{"formula": "an extra W atom in hydrogenated amorphous silicon, with 10% H", "case": "charge 0, mean over cells' lowest sites", "xc": "DD-PBE0 on r²SCAN geometries", "remark": "not checked against measurements; a learned potential made the glass", "solution energy relative to a free tungsten atom [eV]": -7.97}
{"formula": "transfer of one hydrogen atom from AlH(CH3)2* to the surface, leaving Al(CH3)2*, on RhAl(110) (Al/Rh-terminated, 3.0 preadsorbed CH2CHCH2/nm²)", "case": "1.01 nm² of surface per periodic cell", "xc": "harmonic transition-state theory on rev-vdW-DF2", "remark": "this method missed its lab check on clean surfaces' barriers", "decadic logarithm of the forward rate coefficient in s⁻¹ at 200 °C": 11.7, "decadic logarithm of the forward rate coefficient in s⁻¹ at 300 °C": 11.9, "decadic logarithm of the forward rate coefficient in s⁻¹ at 400 °C": 12.1, "300 °C reverse rate constant per site at unit coverages, log10(k/s⁻¹)": 10.3, "log10 of the reactive sticking coefficient at 300 °C, neglecting site blocking by the layer": 0.0}